Within GGA-PBE, SnP (tin monophosphide) in P3̄m1 is found to have a lattice constant a of 4.169 Å, a c of 6.958 Å, a mass per unit volume of 4.747 g/cc, a mean nearest-neighbour distance of 2.445 Å and a minimum nearest-neighbour distance of 2.196 Å. In experiments on it, a = 4.392, c = 6.04 Å (hexagonal). In experiments on SnP (hexagonal), the density is 4.98 g/cm³ (298 K).
Within PBE+D3(BJ), Sb substituting for Te in PtTe2 in P-3m1 (8.33% Sb) is found to have a lattice constant a of 4.046 Å, a c of 5.087 Å, a mean distance between the dopant and its 3 nearest neighbours of 2.697 Å and a change in cell volume per atom of -0.499 %.